V(Mg)^{0} in Mg2ZrPt9 [P4/mmm, tetragonal] (24-site supercell) was studied in r²SCAN, where its density of states within about 0.4 eV of the Fermi level equals 0.751 states/eV per atom.